[HSE06] CsGaS₂-mC16 (001) surface, thickness t = 8.3 Å: ionization potential = 5.9 eV
[PBEsol] HfSiC₂ (112̄0) surface [P6₃mc, hexagonal], thickness t = 5.0 Å: work function = 3.7 eV
[PW91] IrRhPt2O8 [Immm]: density of states within about 0.4 eV of the Fermi level = 0.566 states/eV per atom, spin polarisation near the Fermi level = -0.19 %, largest spin moment on one atom = 0.111 μB
[PET-OMat-S (machine-learned potential)] lead bromide [P6₃mc, hexagonal], neutral missing bromine atom (site 1 of 2), Br-rich limit, 24-atom supercell (remark: doubtful: it includes the strain energy of another functional's geometry): formation energy = 2.4 eV